DFT results

Formula, Symmetry, Case, Functional, Remark, Result
uncovered (110) surface of SnO2 with the rutile structure, -, "ordered monolayer of the amine C12H27N (R-NH2 → RNH2*, R = dodecyl), coverage 3.11 molecules nm⁻², 2 per surface cell", BEEF-vdW on rev-vdW-DF2 geometries, this kind of calculation missed its lab check; sensitive to the slab's thickness; such changes were mostly too negative, "vacuum level shift ΔE_vac on coating, excluding band bending -2.44 eV"
bare m-HfO2(-111) surface with HF added (0.8 per nm²), -, "recoil ejection of HfF from the surface, HfF (bridging ligands included) given a 16.88 eV kick normal to and out of the surface, 6 Hf-O and 1 F-Hf bonds to the surface, Hf lying 1.71 Å below the top atom, 1.31 nm² lateral cell, 0 K, one MD run, desorbing fragment = kicked atoms with retained ligands, minus any fragments that broke loose", r²SCAN molecular dynamics, "may be off, as the trajectory didn't conserve energy well", retarding force on the leaving fragment at 13.3 fs 6.14 eV/Å; retarding force on the leaving fragment at 26.8 fs 6.78 eV/Å; retarding force on the leaving fragment at 43.3 fs 6.01 eV/Å; retarding force on the leaving fragment at 62.8 fs 5.79 eV/Å; retarding force on the leaving fragment at 86.8 fs 3.20 eV/Å; retarding force on the leaving fragment at 119.8 fs 3.36 eV/Å
"Cu-doped ZnTe (F-43m, 6.25% of Zn sites substituted, 1.1×10²¹ cm⁻³)", -, "ordered doping with neutral centers, lattice parameters constrained to undoped r2SCAN+rVV10 values, excluding spin-orbit coupling", HSE06 on r²SCAN geometries, not checked against measurements, conduction band energy at the L point with respect to the CBM in the pristine host 0.398 eV; doping-induced shift of the L valley relative to the conduction band edge 0.000 eV
zinc-blende indium phosphide, -, "nearest-neighbor H_i–Si_In pair, charge 0, C3v symmetry, local vibrational mode: the 6th highest of 7, mostly of atoms other than the defect's H and Si, degenerate, in a phonon gap", r2SCAN, -, "squared amplitude of the normalized mass-weighted eigenvector on a P atom 2.31 Å from the defect Si, largest of 3 such values 0.40; fraction of the mode's kinetic energy on a P atom 2.31 Å from the defect's Si atom (2nd largest fraction among 3 such atoms) 0.20; kinetic energy distribution (KED) fraction for one phosphorus atom in the vicinity of the defect 0.06; mode KE fraction on one P at 2.31 Å from defect Si (3rd highest of 3 values) 0.05"
3C-silicon carbide, No. 216, "nearest-neighbor H_i–H_i pair, 3C, q = 0, Cs symmetry", HSE06 at r²SCAN's lattice, -, H-C bond distance at the defect site 1.079 Å; minimum H-Si bond distance at the defect site 1.470 Å
"GaMe3 adsorbed on Ge(111), with one H on each top Ge atom", -, "molecular adsorbate, areal density 0.80 nm⁻²", rev-vdW-DF2//r²SCAN+rVV10, not checked against measurements, "E_slab+ads − E_slab − E_ads,free -0.38 eV"
a-In-Zn-O (cation ratio In:Zn = 1:5), -, "O atom (bonded to 4 Zn; 2.49 Å from the defect) at an O vacancy holding two H (charge 0; as two H on metals; the missing O was bonded to 4 Zn; nearest metals Zn at 1.9 Å, Zn at 1.9 Å, Zn at 2.3 Å, Zn at 2.4 Å and Zn at 3.1 Å)", HSE06 on r²SCAN geometries, such values missed their lab check; a learned potential made the glass, ¹⁷O C_Q 2.96 MHz
reaction Rh(acac)(cod)(g) + SiHCl3(g) → Rh(SiCl3)(cod)(g) + Hacac(g), -, "Hacac: acetylacetone (enol), acac: acetylacetonate, cod: 1,5-cyclooctadiene", ωB97M-V//ωB97X-D3(BJ), not checked against measurements, "TS enthalpy at 298 K relative to separated reactants (singlet pathway, step 2 of 2) 64.8 kJ mol⁻¹"